amorphous InGaZnO4, H atom (neighbours Zn at 1.63 Å (which has 3 O), Ga at 1.68 Å (4 O); nearest O at 2.49 and 2.50 Å) at an O vacancy holding two H (charge 0; as two H on metals; the missing O was bonded to 2 Ga and 1 Zn; nearest metals Ga at 1.9 Å, Zn at 2.1 Å, Ga at 2.5 Å, Ga at 3.1 Å and Zn at 3.4 Å); DFT (r2SCAN) (remark: such values missed their lab check, which had only other elements; a learned potential made the glass); quadrupole coupling C_Q of ²H: 0.079 MHz; field-gradient asymmetry η: 0.34